thermal ALD of NiSi on Ni/Si-terminated NiSi(010) (axes b < a < c) from Ni(iPr-dad)2, then SiH2I2, doses: 10 Pa for 2 s then 100 Pa for 10 s, with 5 s purges, iPr-dad: 1,4-diisopropyl-1,4-diazabutadiene; a mean-field microkinetic model on optB88-vdW//rev-vdW-DF2 (worse than guessing on published processes) (remark: this model missed its lab check; growth from the precursor alone may be false; the model has no sink for the precursor's carbon, so any that stays limits growth; some by-products' volatility is assumed; saturation is unsure, as dense layers rebuild the surface; no growth of NiSi, with solid Si3N4 favoured; that may be false, as this functional puts deposition too far uphill); net Ni growth per cycle (400 °C): 0.0050 atoms/nm²; net Si growth per cycle (400 °C): 0.010 atoms/nm²
thermal ALD of Ni on Ni(111) using Ni(CH2CHCH2)Cp followed by N2H4, doses: 10 Pa for 2 s then 100 Pa for 10 s, with 5 s purges; a mean-field microkinetic model on optB88-vdW//rev-vdW-DF2 (worse than guessing on published processes) (remark: this model missed its lab check; the model has no sink for the precursor's carbon, so any that stays limits growth; saturation is unsure, as dense layers rebuild the surface; self-limited growth, with solid Ni3N (which is unstable to its elements at 300 °C, and so stands for an impure film) favoured); net Ni growth per cycle (300 °C): 2.1 atoms/nm²